At the r²SCAN level, tetragonal Al2In2Ba in #139 shows an optical dielectric constant (real part, 633 nm) of 0.59 and an optical dielectric constant (imaginary part, 633 nm) of 29.
At the r²SCAN level, Pu3Zn22 in I41/amd shows a total magnetic moment per atom of 0.0 μ_B/atom.
According to r2SCAN+rVV10, orthorhombic La3Sb2O in #62 has a V/N of 30 Å^3/atom.
According to r²SCAN, tetragonal Zn4CuPt3 in #139 has a free-carrier plasma energy without interband screening of 7.02 eV, a minimum unscreened ħω_p over polarizations of 6.52 eV, a lowest bulk plasmon energy of 15.34 eV, a LSPR quality factor −ε′/ε″ (λ = 633 nm) of 0.78, a fraction of incident sunlight absorbed by an opaque specimen of 31 % and a T_lum (film thickness 10 nm) of 35 %.
According to r²SCAN, monoclinic Y2SmLi3S6 in #12 has an average electron effective mass of 0.49 m_0.
At the r²SCAN level, monoclinic NiScP in #11 shows a ⟨V_Bader⟩(Sc) of 10.0 Å3, a ⟨V_Bader⟩(Ni) of 12.7 Å3 and a ⟨V_Bader⟩(P) of 18.7 Å3.
According to r2SCAN+U, orthorhombic PdCoCuO4 in #74 has an average electron effective mass of 0.91 m_0.
At the r²SCAN level, Sb-121 Mossbauer data on monoclinic ZnSr2SbO6 in #14 shows a Sb isomer shift relative to InSb of 8.12 mm/s, a quadrupole coupling eQV_zz at the Sb site of -0.50 mm/s, an EFG tensor eigenvalue Vzz for Sb of 1.14 ×10²¹ V/m² and an asymmetry parameter of the electric field gradient at Sb of 0.44.
According to r²SCAN, rhombohedral Rh3Mg3Sb in #166 has a 400–700 nm absorption cross section per volume of a sphere in water in the small-particle limit of 22 μm²/μm³ and a 700–1350 nm absorption cross section per volume of a sphere in water in the small-particle limit of 5.0 μm²/μm³.
At the r2SCAN+SOC level, MgAlNpO6 in P-31c shows a spin splitting of the valence band of 0.00 meV, a k-linear spin-splitting coefficient of the valence band of 0.00 eV Å, a magnitude of the conduction-band spin splitting of 0.00 meV and a conduction-band spin-splitting coefficient α of 0.00 eV Å.
According to r2SCAN shifted to the HSE06 gap, trigonal Nb2GdK2RbO8 in #164 has a n(0) of 1.78, an electronic dielectric constant of 3.18, a n(589 nm) of 1.81, an optical birefringence (λ → ∞) of 0.067, a birefringence at 589 nm of 0.071 and an Abbe number (νd) of 39.
At the r²SCAN level, Dy2Tc2O7 in Fd-3m shows an average partial charge on dysprosium by Bader partitioning of 2.23 e, an average partial charge on technetium by Bader partitioning of 2.14 e and an average partial charge on oxygen by Bader partitioning of -1.25 e.
At the r2SCAN+rVV10 level, rhombohedral Y8GeAs3Te4 in #166 shows a 400–700 nm absorption cross section per volume of a sphere in water in the small-particle limit of 11 μm²/μm³ and a 700–1350 nm absorption cross section per volume of a sphere in water in the small-particle limit of 12 μm²/μm³.
At the r2SCAN shifted to the HSE06 gap level, monoclinic BiNaK2F6 in #14 shows a direct optical absorption onset E_onset at 1 μm⁻¹ of 6.48 eV, a theoretical absorption threshold measured from the band-gap energy of 0.04 eV, a direct optical absorption onset E_onset at 10 μm⁻¹ of 6.54 eV, a direct optical absorption coefficient α at λ = 589 nm of 0.00 per μm and a maximum theoretical PV efficiency for a 0.5-micrometer-thick absorber (direct absorption only) of 0.0 %.
According to r²SCAN, orthorhombic Zn2PtSrGe in #44 has a 400–700 nm absorption cross section per volume of a sphere in water in the small-particle limit of 25 μm²/μm³ and a 700–1350 nm absorption cross section per volume of a sphere in water in the small-particle limit of 6.5 μm²/μm³.
At the r²SCAN level, ZrCuSn2 in P4/nmm shows a bulk modulus K of 101 GPa.
According to r²SCAN, orthorhombic Mg2ScO5B in #55 has a ΔHf of -3.2 eV atom⁻¹.
At the r2SCAN+rVV10 level, tetragonal CaKP in #129 shows a theoretical direct gap Eg^dir of 2.36 eV.
At the r2SCAN shifted to the HSE06 gap+SOC level, monoclinic BiYTl2S4 in #10 shows a n(0) of 3.20, an electronic dielectric constant of 10.3, a n(589 nm) of 3.80, an optical birefringence (λ → ∞) of 0.128, a birefringence at 589 nm of 0.209 and a direct optical absorption onset E_onset at 1 μm⁻¹ of 1.26 eV.
At the r²SCAN level, tetragonal RhSrAs in #109 shows a L* value of 75, a CIELAB a* of -1, a color parameter b* of 2 and a chroma in the CIE L*a*b* colour space of 2.
According to r²SCAN, tetragonal W5As4 in #87 has an ε″ (interband, 3 eV) of 13 and an ε″ (interband, 5 eV) of 14.
At the r2SCAN+rVV10 level, tetragonal InAuS2 in #121 shows a ΔHf of -0.4 eV atom⁻¹.
At the r²SCAN level, monoclinic PbPdSiP4O14 in #11 shows a valence-band hole effective mass at an angle of 3° to a of 1.6 m_0 and a hole effective mass at 3° from the normal to the ab plane of 25 m_0.
According to r²SCAN, orthorhombic Rh3Ni3Sc2 in #47 has a ΔHf of -0.5 eV atom⁻¹.